{"compound": "CsK₂Na₂H₅", "space_group": "No. 12", "method": "r2SCAN+D3(BJ)", "remark": "doubtful: it includes the strain energy of another functional's geometry", "energy of mixing from CsK4H5 and CsNa4H5 in the C2/m structure [meV/atom]": 26.79}
{"compound": "CsK3NaH5", "space_group": "Cm", "method": "PET-MAD-S 1.6 (machine-learned potential)", "remark": "doubtful: the cell and its end members may not have kept one structure", "energy of mixing from CsK4H5 and CsNa4H5 in the C2/m structure [meV/atom]": 15.68}